Computed values

- antipolar o-ZrO₂ (Pbca) with 3.12% Ba cation substitution compensated by 1.56% vacancies on the O sublattice, Zr₃₁BaO₆₃ SQS supercell, one configuration, matched to the polar phase's (111) plane at +1% biaxial strain, own lowest-energy orientation: r2SCAN+rVV10 (remark: not checked against measurements) relative energy with respect to the ferroelectric Pca2_1 film -7.2 meV per formula unit
- aqueous conversion of [MoOF2(OH)(H2O)2] (distorted octahedral, doublet) to [MoOF2(OH)(H2O)] (trigonal bipyramidal, doublet), mass-balanced with liquid-phase water: ωB97M-V/SMD//B3LYP-D4 with no outer waters (remark: not checked against measurements; a structure keeps a stray imaginary mode) standard Gibbs energy change at 25 °C 1.7 kJ/mol